Simulation summary

IrNaRbF6 in P312, No. 149 by r2SCAN meta-GGA → computed largest gap near EF 2.657 eV, computed occupied-unoccupied gap 0.535 eV
Cu2InAlSe4 in I-42m by vdW-DF2 (remark: doubtful: the gap is so narrow that the bands may be crossed or inverted) → computed electronic band gap 0.07 eV
MoTa in P4mm, No. 99, neutral interstitial N atom (N_{i}), 24-atom cell, Ta-rich by HSE06 hybrid DFT (remark: doubtful: it includes the strain energy of another functional's geometry) → formation enthalpy -2.27 eV
TiTa2O6 in P4_2/mnm, No. 136 by r2SCAN meta-GGA → magnetic moment per atom 0.22 μ_B/atom
AlInAsSb(110) in Pmn2_1, No. 31, 7.5 Å film by N12-SX → computed direct band gap 1.859 eV
CoMn in Pm-3m, No. 221 by LDA (VWN) → magnetic moment per atom 2.00 μ_B/atom
SrGeF, (11-20) film, about 8 Å thick (on the ordered crystal's own axes), with Pb for the outermost Ge by HSE06 hybrid DFT (remark: doubtful) → electron affinity 2.99 eV
Ta2Si in I4/mcm, No. 140, Mo incorporated on the Si sublattice (MoSi), 1 in 8 by DFT (PBEsol) → density of electronic states g(E) within roughly 0.4 eV on either side of the Fermi level 0.705 states/eV per atom